compound  space group  system  method  remark  result
Al6PAs5  C222  point defect Sn_As (site 1 of 3), 1 in 10  optB86b-vdW  doubtful: it includes the strain energy of another functional's geometry  substitution energy E_sub 2.34 eV
WMo3Se4Te4  Pmm2  neutral point defect W_Se (next to 2 Mo and 1 W), 24-atom cell  rVV10  -  calculated occupied-unoccupied gap 0.000 eV
SrRuSi2  P21/m  (100) surface, 9.0 Å film  HSE12s  -  average DOS within approximately ±0.2 eV of the Fermi level 0.296 states/eV per atom
Cs2PbTe2  C2/c  In substituting for Pb, 1 in 6  LAK  -  calculated largest E_g near the Fermi energy 0.734 eV; calculated occupied-unoccupied gap 0.500 eV
CdHgS2  I-42d  Ga substituting for Cd, 1 in 8  r2SCAN  -  substitution energy E_sub 0.41 eV
Ti2Co3Al  Cmmm  Mo substituting for Ti, 1 in 8  r2SCAN  -  a-axis length 4.159 Å; b 12.46 Å; unit-cell parameter c 2.950 Å; average distance from the dopant site to its 8 nearest neighbors 2.559 Å; relative change in mean atomic volume 0.331 %
intermetallic HfZr2Rh3  Immm  -  PBEsol  -  Debye temperature derived from elastic moduli 310.2 K
In6Al2P5As3  P1  -  AM05  -  calculated largest E_g near the Fermi energy 0.646 eV; calculated occupied-unoccupied gap 0.646 eV
Sc2AlN3 (scandium aluminum nitride)  Pmmn  point defect Ga_Sc (site 2 of 2), 1 in 16  LDA  doubtful: it includes the strain energy of another functional's geometry  substitution energy E_sub 3.96 eV
W3ReSSe7  P1  Mo substituting for W (next to 2 S and 4 Se), 1 in 6  SCAN+rVV10  doubtful: the cells may differ in a second way, such as a distortion that only some of them made, so their differences needn't come from the stated change  average DOS within approximately ±0.4 eV of the Fermi level 0.167 states/eV per atom
SrLu2O4 (strontium lutetium oxide)  Cmcm  neutral point defect Lu_Sr, 28-atom cell  r2SCAN-L  -  calculated largest E_g near the Fermi energy 3.074 eV; calculated occupied-unoccupied gap 0.000 eV
intermetallic Sr4RhAg2  -  (110) slab, about 13 Å thick (on the ordered crystal's own axes)  BEEF-vdW  -  work function 2.81 eV
MgScGaSe4 (magnesium scandium gallium selenide)  P222  -  PBEsol  -  volume 26.8 Å³/atom
YFe4Ge2 (yttrium iron germanide)  -  (100) slab, about 7 Å thick, with Si for the outermost Ge  BEEF-vdW  -  net magnetization 0.72 μB/atom
K3NbSe2Te2  Fmm2  (110) surface, 16.2 Å film  r2SCAN  -  E_surf 0.20 J/m^2
CoS2O6F2  P-3  two-dimensional structure, 1 layer  r2SCAN  doubtful: it includes the strain energy of another functional's geometry  formation enthalpy -1.56 eV atom⁻¹